DFT results

## MoTiC (space group R3m), boron on the carbon site (B_C) (site 2 of 2), 1-in-8 replacement
r2SCAN results
lattice constant a: 5.974 Å
lattice constant c: 14.85 Å
mean distance from the doped site to its 6 nearest neighbours: 2.149 Å
change in volume per atom: 0.803 %

## MoV2Si (space group P4_2/mmc)
r2SCAN results
bulk modulus: 228 GPa

## Ti5S4 (space group I4/m), nitrogen on the sulfur site (N_S), 1-in-12 replacement
r2SCAN results
lattice constant a: 9.359 Å
lattice constant c: 3.331 Å
mean distance from the doped site to its 6 nearest neighbours: 2.202 Å
change in volume per atom: -1.477 %

## B5N4As (space group I-4m2)
HSE06 results
theoretical band gap: 0.65 eV

## MnCaGe2O7 (space group C2), chlorine on the oxygen site (Cl_O) (site 2 of 4), 1-in-21 replacement
r²SCAN+rVV10 results
net spin moment of the cell: 10 μB
largest spin moment on one atom: 3.299 μB

## NiRu3Mo2 (space group P-6m2), (11-20)-oriented surface, 6.8-Å-thick slab
LDA results
remark: doubtful: the run may have ended in a false, metastable or unconverged electronic or spin state
spin polarisation near the Fermi level: -2.35 %
largest spin moment on one atom: 0.123 μB

## FeTaZr2, slab cut parallel to the (110) plane, ≈9 Å thick, Fe → Co substitution at the outermost Fe sites
HSE06 results
work function: 4.04 eV

## HfTa3V8 (space group P3m1), Bi substituting for Ta (next to 4 Ta and 12 V), 11.1% Bi
r2SCAN results
lattice constant a: 5.114 Å
lattice constant c: 8.131 Å
mean distance from the doped site to its 16 nearest neighbours: 3.051 Å
change in volume per atom: 1.084 %

## AlB2 (space group P6/mmm), zinc on the aluminum site (Zn_Al), 1-in-8 replacement
HSE06 results
remark: doubtful: it includes the strain energy of another functional's geometry
substitution energy: 0.65 eV

## Zn4CuCoMn2 (space group Pmmm)
BEEF-vdW results
theoretical band gap: 0.00 eV

## MnCrV3 (space group C2/c), rhenium on the manganese site (Re_Mn), 1-in-6 replacement
r2SCAN results
substitution energy: -0.59 eV

## wurtzite-stannite HgCu2SiS4, antimony on the mercury site (Sb_Hg), 1-in-4 replacement
WC results
net spin moment of the cell: 0.999 μB
largest spin moment on one atom: 0.476 μB

## RuZr2Ge2 (space group P4/mbm), neutral zirconium antisite on the ruthenium site (Zr_Ru), cell size N_atoms = 30
PBEsol results
density of states within about 0.4 eV of the Fermi level: 0.545 states/eV per atom

## NbTaHf2N2 (space group P4mm)
r2SCAN results
density: 12.95 g/cm³
mean distance to the nearest neighbour: 2.173 Å
mean distance from Nb to its nearest neighbour: 2.180 Å
mean distance from Ta to its nearest neighbour: 2.158 Å

## Co7Rh2Ir5 (space group P3m1)
MACE-MPA-0 (machine-learned potential) results
energy of formation: 0.05 eV/atom

## Al2In3N2P3 (space group Imm2)
CHGNet 0.3.0 (machine-learned potential) results
remark: doubtful: it relaxed to a cell whose proportions differ from the given one's by over 8%
volume: 19.3 Å³/atom

## Ni2Ti2HfSi3 (space group Pm), manganese on the nickel site (Mn_Ni) (5-fold site), 1-in-8 replacement
PBEsol results
density of states within about 0.4 eV of the Fermi level: 0.816 states/eV per atom

## NiPt3RhW (space group Cmcm), (110)-oriented surface, 8.1-Å-thick slab
TM results
remark: doubtful: it includes the strain energy of another functional's geometry
surface energy: 2.80 J/m2

## Pt2YMg (space group Fm-3m), (110)-oriented surface, 7.0-Å-thick slab
mBEEF results
remark: doubtful: it includes the strain energy of another functional's geometry
surface energy: 1.08 J/m2

## CuAuPd4 (space group P4/mmm), (110)-oriented surface, 11.7-Å-thick slab
r2SCAN results
density of states within about 0.2 eV of the Fermi level: 1.230 states/eV per atom

## FeZr3 (space group Cmcm), (100)-oriented surface, 8.1-Å-thick slab
HSEsol results
remark: doubtful: it includes the strain energy of another functional's geometry
surface energy: 1.36 J/m2

## Y2Ni3B6 (space group Cmmm)
SevenNet-l3i5 (machine-learned potential) results
remark: without LO-TO splitting
top optical phonon: 898 cm-1

## Ni3InSnSe2 (space group R-3m), neutral Sn vacancy, 28-atom cell
HISS results
density of states within about 0.4 eV of the Fermi level: 0.305 states/eV per atom

## Ta3TiC2Sn2 (space group P3m1), neutral N interstitial, 32-atom cell
PBEsol results
density of states within about 0.4 eV of the Fermi level: 0.464 states/eV per atom